Simulation summary

- VCu3Zn2 (space group P4/mmm): HISS mean density of states in a window of roughly ±0.4 eV centred on EF 0.355 states/eV per atom
- Y₃GeTe₂ (space group #12): DFT-HSE06 mean density of states in a window of roughly ±0.4 eV centred on EF 0.288 states/eV per atom
- hcp Ag: DFT-PBEsol mean density of states in a window of roughly ±0.4 eV centred on EF 0.277 states/eV per atom, highest zone-center phonon frequency of the computed cell 178.1 cm⁻¹, orientationally averaged unscreened plasma frequency 9.044 eV, in-plane Drude plasma frequency 9.024 eV, ħω_p,c 9.085 eV, direction-averaged ρλ 8.242 10⁻¹⁶ Ω m² [experiment: Ag (Fm-3m): plasma energy 9.2 eV (Drude fit with constant interband permittivity), plasma energy 8.88 eV (Drude fit to reflectance), plasma energy 9.1 eV (300 K, infrared Drude fit)]
- MgHfNi2 (space group Cmmm): SOGGA mean density of states in a window of roughly ±0.4 eV centred on EF 0.626 states/eV per atom
- ordered Hf₀.₅Zr₀.₅V₅ (space group #12), (001) plane strained biaxially by +1.6%: DFT-r2SCAN mean density of states in a window of roughly ±0.4 eV centred on EF 1.556 states/eV per atom, direction-averaged in-plane stress σip (positive for tension) 2.388 GPa
- FePt₂Ni (space group #12): DFT-r2SCAN mean density of states in a window of roughly ±0.4 eV centred on EF 0.780 states/eV per atom, near-EF spin polarization -64.18 %, maximum site-projected spin moment 3.396 Bohr magnetons
- SnPb3 (space group R3m): DFT-PBEsol mean density of states in a window of roughly ±0.4 eV centred on EF 0.254 states/eV per atom, highest zone-center phonon frequency of the computed cell 140.6 cm⁻¹
- Ga₅AlPSb₅ (space group #156), in the Ga₅AlPAs₅ lattice: HLE17 mean density of states in a window of roughly ±0.4 eV centred on EF 0.032 states/eV per atom
- LaHf₂Cd₃In₆ (space group #12), in the LaHf₂Zn₃In₆ lattice: DFT-r2SCAN mean density of states in a window of roughly ±0.4 eV centred on EF 0.317 states/eV per atom
- ordered Zr₁.₅Ti₀.₅NbN₃ (space group #156): r²SCAN+SOC mean density of states in a window of roughly ±0.4 eV centred on EF 0.313 states/eV per atom
- HfFe2Pd9 (space group P-3m1): DFT-PBEsol (remark: not the ground state) mean density of states in a window of roughly ±0.4 eV centred on EF 0.860 states/eV per atom, near-EF spin polarization -37.63 %, G_VRH 77.88 GPa, VRH Young's modulus 206.6 GPa, highest zone-center phonon frequency of the computed cell 235.7 cm⁻¹, maximum site-projected spin moment 3.402 Bohr magnetons
- Pd5In7 (space group I4mm): HSE03 mean density of states in a window of roughly ±0.4 eV centred on EF 0.320 states/eV per atom
- MoSTe (space group #216): SCAN mean density of states in a window of roughly ±0.4 eV centred on EF 0.653 states/eV per atom
- ordered TiW₀.₅Mo₀.₅SSe₃ (space group #25): rVV10 mean density of states in a window of roughly ±0.4 eV centred on EF 0.583 states/eV per atom
- Hg7STe6 (space group R-3m): DFT-PBEsol (remark: doubtful) mean density of states in a window of roughly ±0.4 eV centred on EF 0.475 states/eV per atom
- Ba₂SrCu₃O₆ (space group #12), (100) plane strained biaxially by +2.4%: r²SCAN+SOC (remark: doubtful: the average over energy may be far from the value at the Fermi level itself, and can even change the other way) mean density of states in a window of roughly ±0.4 eV centred on EF 0.220 states/eV per atom
- LiMg₂Hf₃Ir₆ (space group #71): DFT-PBEsol mean density of states in a window of roughly ±0.4 eV centred on EF 0.294 states/eV per atom, G_VRH 89.56 GPa, VRH Young's modulus 233.5 GPa, Poisson's ratio (Voigt–Reuss–Hill average) 0.303, longitudinal acoustic velocity (polycrystalline average) 4.512 km s⁻¹, polycrystalline transverse sound velocity 2.397 km s⁻¹
- Ir4Pd2In5Ga (space group I4/mmm): DFT-HSE06 mean density of states in a window of roughly ±0.4 eV centred on EF 0.193 states/eV per atom, mixing enthalpy with respect to P4/mmm Ir₂PdGa₃ and P4/mmm Ir₂PdIn₃ 5.922 meV/atom
- CsKAgF₅ (space group #47): DFT-r2SCAN mean density of states in a window of roughly ±0.4 eV centred on EF 0.429 states/eV per atom
- Ca₃SeSi₂C (space group #65): DFT-r2SCAN mean density of states in a window of roughly ±0.4 eV centred on EF 0.206 states/eV per atom, highest zone-center phonon frequency of the computed cell 1060 cm⁻¹
- Ba₂SrMgAg₂ (space group #139): DFT-r2SCAN mean density of states in a window of roughly ±0.4 eV centred on EF 0.817 states/eV per atom, highest zone-center phonon frequency of the computed cell 153.8 cm⁻¹, mixing enthalpy with respect to P4/mmm Ba₃MgAg₂ and P4/mmm Sr₃MgAg₂ -1.698 meV/atom
- AlB₂P₃ (space group #156): DFT-PBEsol mean density of states in a window of roughly ±0.4 eV centred on EF 0.114 states/eV per atom
- ordered Sr₀.₅Ca₀.₅La₂CSn (space group #139): DFT-r2SCAN mean density of states in a window of roughly ±0.4 eV centred on EF 0.289 states/eV per atom, highest zone-center phonon frequency of the computed cell 426.7 cm⁻¹
- ordered Y₃Zn₂Al₀.₅Ga₀.₅ (space group #12): DFT-r2SCAN mean density of states in a window of roughly ±0.4 eV centred on EF 0.673 states/eV per atom
- Nb4S3Se5 (space group P3m1), -2.4% uniaxial strain along [1-100]: r²SCAN+D3(BJ) mean density of states in a window of roughly ±0.4 eV centred on EF 0.693 states/eV per atom, elastic strain energy 5.366 meV/atom, σ (uniaxial, tension positive) -3.445 GPa
- Pt₂InF₈ (space group #12), (010) plane strained biaxially by +1%: r²SCAN+SOC mean density of states in a window of roughly ±0.4 eV centred on EF 0.218 states/eV per atom
- NiPt₅Cu₄Ga₂ (space group #12), pressure: 4 GPa: optB86b-vdW mean density of states in a window of roughly ±0.4 eV centred on EF 0.434 states/eV per atom
- Sc₂Ru₃Ir (space group #166): optB86b-vdW mean density of states in a window of roughly ±0.4 eV centred on EF 0.986 states/eV per atom
- Ti₈PbGe₃ (space group #44), pressure: 5 GPa: DFT-PBEsol mean density of states in a window of roughly ±0.4 eV centred on EF 0.798 states/eV per atom
- Fe₂Al₃ (space group #164): DFT-PBEsol mean density of states in a window of roughly ±0.4 eV centred on EF 0.757 states/eV per atom, maximum site-projected spin moment 1.678 Bohr magnetons
- PtZn₂Au (space group #123): OFR2 mean density of states in a window of roughly ±0.4 eV centred on EF 0.293 states/eV per atom
- CoMn (space group #221): DFT-HSE06 mean density of states in a window of roughly ±0.4 eV centred on EF 0.721 states/eV per atom, near-EF spin polarization -66.49 %, maximum site-projected spin moment 3.994 Bohr magnetons